- CaCr2O6 [C2/m]: mTASK largest on-site spin moment 1.339 μ_B
- Na4AgI5 [R-3m], lithium incorporated on the sodium sublattice (site 1 of 2), sublattice concentration 1/16: HSE06 hybrid DFT calculated largest eigenvalue gap in the neighborhood of the Fermi level 3.719 eV, calculated highest occupied to lowest unoccupied eigenvalue gap 3.719 eV
- ordered Hg0.5Mg0.5Te(11-20) slab [R3m], 6.9 Å slab: HSE06@PBE ionization potential (IP) 5.67 eV
- CoIn5 [I4/mcm]: DFT (PBEsol) formation energy from the elements 0.03 eV/atom
- BaAg2GeS4 [I222], (010) surface, 10.3 Å film: HSE06 hybrid DFT electron affinity (EA) 3.63 eV
- Mg2Cu4Si2S2SbTe5 [P1], middle pair: r2SCAN+D4+SOC calculated largest eigenvalue gap in the neighborhood of the Fermi level 0.866 eV, calculated highest occupied to lowest unoccupied eigenvalue gap 0.000 eV
- SrInP(110) slab [P4/nmm], 9.1 Å slab: HSE06 hybrid DFT work function 3.89 eV
- rhombohedral MoS2, silicon incorporated on the molybdenum sublattice, sublattice concentration 1/12: vdW-DF2 net μ_spin per cell 1.917 μ_B, largest on-site spin moment 0.243 μ_B
- Ir4PtAl5 [P4/mmm], (110) surface, 4.1 Å film: r2SCAN meta-GGA work function 5.09 eV
- Pd5Ge [C2/m], silver incorporated on the palladium sublattice (next to 2 Ge and 9 Pd), sublattice concentration 1/30: BEEF-vdW density of states within about 0.4 eV of the Fermi energy 0.654 states/eV per atom
- AgCu4AuSn2 [Amm2], neutral antisite tin on the copper sublattice (site 1 of 2), periodic cell with 32 atoms: HSE06 hybrid DFT density of states within about 0.4 eV of the Fermi energy 0.216 states/eV per atom
- ordered Sc0.125In0.5Ga0.375N [Cm], cadmium incorporated on the indium sublattice (site 2 of 4), sublattice concentration 1/8: r2SCAN meta-GGA substitution energy E_sub 2.36 eV
- TlCdBr3 [Pnma]: HISS calculated direct band gap 3.994 eV
- Hf4Ta2NbC7 [C2/m]: PET-MAD-S 1.6 (machine-learned potential) average volume per atom 11.8 Å^3/atom
- La2Rh3Ge [P63/mmc], antimony incorporated on the germanium sublattice, sublattice concentration 1/6: optB86b-vdW density of states within about 0.4 eV of the Fermi energy 0.679 states/eV per atom
- LaTlI [P-3m1], freestanding sheet, 1L: HSE06+D3 calculated VBM–CBM gap 0.67 eV